First-principles data

monoclinic HfO2(010) between TiN(001) electrodes, Ti atom (bonded to 4 N at 2.02 to 2.10 Å and 1 O at 2.35 Å; 2.2 Å from the defect's centre; in the electrode's outer plane) at an N vacancy (in the electrode's outer plane) in a stack; LAK ΔSCF on r2SCAN geometries (remark: atoms' shifts narrowly missed their lab check; one small model of the interface; the stack has a lower, rebuilt form); core-level Ti 2p binding-energy shift (relative to the same atom without the defect) -0.27 eV